{"compound": "amorphous ternary oxide containing indium and gallium in a mole ratio of 1 to 5", "system": "O atom (bonded to 3 Ga; 3.69 Å from the defect) at an O vacancy with two H 4.0 and 5.8 Å away (charge +2; as one H on metal and a hydroxyl; the missing O was bonded to 3 Ga; the metals nearest to the vacant site are Ga at 2.1 Å, Ga at 2.2 Å, Ga at 2.6 Å, Ga at 2.8 Å and Ga at 3.0 Å)", "method": "HSE06 on r2SCAN geometries", "remark": "such values missed their lab check; a learned potential made the glass; includes a lasting rearrangement of the glass", "C_Q (e²qQ/h) of ¹⁷O [MHz]": 6.26}
{"compound": "In-Ga-Zn oxide (amorphous, 3:2:1 metal atomic ratio)", "system": "O atom (bonded to 1 In and 2 Ga; 2.87 Å from the defect) at an O vacancy (charge 0; the missing O was bonded to 1 In and 2 Ga; nearest metals Ga at 1.5 Å, In at 1.9 Å, Ga at 2.2 Å, Ga at 3.4 Å and Ga at 3.5 Å)", "method": "DFT-r2SCAN", "remark": "such values missed their lab check; a learned potential made the glass", "C_Q (e²qQ/h) of ¹⁷O [MHz]": 5.65, "electric-field-gradient (EFG) asymmetry η": 0.59}
{"compound": "In-Ga-Zn oxide (amorphous, 2:3:1 metal atomic ratio)", "system": "O atom (neighbours Ga at 1.96 Å (which has 4 O), In at 2.22 Å (5 O), In at 2.27 Å (5 O), In at 2.30 Å (6 O); 2.42 Å from the defect) at an O vacancy (charge +2; the missing O was bonded to 4 In; nearest metals In at 2.2 Å, In at 2.4 Å, In at 2.6 Å, Ga at 2.7 Å and In at 2.8 Å)", "method": "LAK on r2SCAN geometries", "remark": "such values missed their lab check; a learned potential made the glass", "C_Q (e²qQ/h) of ¹⁷O [MHz]": 3.06, "electric-field-gradient (EFG) asymmetry η": 0.62}